First-principles data

Task: estimate the r2SCAN result for F substituting for O (F_O) in α-beryllia (q = +1) (remark: such values missed their lab check).
Answer: initial-state O 1s core-level binding-energy shift relative to the perfect crystal, averaged over 12 atoms 2.7 Å from the defect center 0.78 eV

Q: What does r2SCAN give for an O atom (bonded to 2 In and 1 Ga at 1.81 to 2.19 Å) in a-InGaZnO4 (cooling rate 3 K/ps) (quenched, defect-free, sample ID 2) (remark: such values missed their lab check; a learned potential made the glass)?
A: The ¹⁷O NMR quadrupolar coupling parameter C_Q is 4.34 MHz and the quadrupolar asymmetry parameter ηQ is 0.54.

Q: What does PBEsol give for the band of the antisymmetric Mo-F stretch of F bonded to Mo (2 modes per cell) at the reacting site after the step N-MoF5* + N2H4 → N-MoF4(NHNH2)* + HF (earlier: MoF6 binds at N-H and loses F as HF; one surface proton had also moved) on β-Si3N4(0001) surface terminated with 6.0 NH2 and 6.0 NH per nm² (1.5 nm² supercell) (remark: such values missed their lab check in r2SCAN+rVV10; the product may have lower forms; less sure, as it couples to atoms that were held)?
A: The intensity-weighted mean harmonic frequency is 490 cm^-1.

Task: estimate the r2SCAN result for an In atom (bonded to 6 O at 2.05 to 2.29 Å) in amorphous indium-gallium oxide (3:1 In:Ga) (quenched, defect-free, sample ID 2) (remark: such values missed their lab check, which had only other elements; a learned potential made the glass).
Answer: C_Q(¹¹⁵In) -229 MHz and quadrupolar asymmetry parameter ηQ 0.24

Task: estimate the PBEsol result for the hcp Re(0001) / fcc Ir(111) junction (listed from the bottom up, strained by up to 0.7%, close-packed rows parallel) (remark: the same calculation in r2SCAN missed its lab check; an idealized interface).
Answer: work of adhesion of Ir on Re 6.46 J m-2

Q: What does r2SCAN+rVV10 give for CHF3 adsorbed on bare Cu2O(111) (coverage 0.81 per nm², intact) (remark: the surface is metastable, as it has a lower form)?
A: The shortest nonbonded F···Cu distance between adsorbate F and surface Cu is 2.67 Å, the largest C-F bond length change, adsorbed minus free molecule is 0.021 Å and the largest C-H bond length change, adsorbed minus free molecule is 0.000 Å.

Task: estimate the rev-vdW-DF2 result for cyclo[CH2CH2CH2CHCH] adsorbed on Si-terminated C49-TiSi2(021) (axes a < c < b) (remark: this method missed its lab check).
Answer: binding energy to the surface (negative if bound) -1.25 eV and ΔE_form (ref. CH4(g) and H2(g)) 3.56 eV

Task: estimate the rev-vdW-DF2 result for NH2 adsorbed on Al/Ni-terminated NiAl(110).
Answer: adsorbate net charge from Bader charge analysis -0.85 e, work function shift on adsorption at 1 adsorbate per 0.94 nm² -0.50 eV and highest harmonic vibrational frequency of the adsorbate 3376 cm^-1

Q: What does B2GP-PLYP-D3(BJ)//ωB97X-D3(BJ) give for the gas-phase dissociative ionization e⁻ + IrCp(SMe2) → Ir(SMe2) + Cp⁺ + 2 e⁻ (remark: not checked against measurements; a ground state's spin is unsure)?
A: The minimum energy thermochemically required for the reaction at 0 K is 11.93 eV.

Task: estimate the ωB97M-V//r2SCAN+rVV10 result for the reaction Al* + 3 F* + 2 SiCl4(g) → Al vacancy + AlFCl2(g) + 2 SiFCl3(g) at a top Al atom (originally bonded to 4 F and 2 O) on amorphous-state AlOF (rebuilt surface structure, A_cell = 1.39 nm²) (remark: r2SCAN+rVV10 missed its lab check on which materials etch; one site of one small amorphous model).
Answer: overall reaction energy per atom removed 4.78 eV

Q: What does PBEsol on HSE06 geometries give for Fe substituting for Sn (Fe_Sn) in rutile stannic oxide (charge -1, spin 5/2, about D2h symmetry, nucleus: Sn with 6 O at 2.06 to 2.07 Å, 5.86 Å from the atom with the most spin, mean of 4 alike) (remark: the isotropic part lacks core polarization)?
A: The isotropic ¹¹⁹Sn hyperfine coupling constant A_iso is -0.83 MHz and the ¹¹⁹Sn dipolar hyperfine coupling T (A∥ = a_iso + 2T) is -0.14 MHz.

Q: What does RPBE ΔSCF on r2SCAN+rVV10 geometries give for a C atom (bonded to H, 2 C and Ir; one of 6 alike) of intact adsorbed (1,3-cyclohexadiene)(methylcyclopentadienyl)iridium on clean Ir(111) (adsorbate coverage of 0.98 per nm²) (remark: not checked against measurements; partly dissociated, with a bond stretched by over 18%)?
A: The core-level C 1s binding-energy shift (relative to C bonded to H, 2 C and Ir in gaseous Ir(MeCp)(chd), 1.44, 1.52 and 2.13 Å from its heavy neighbours, after adding the adsorbate-free surface's work function) is 0.43 eV.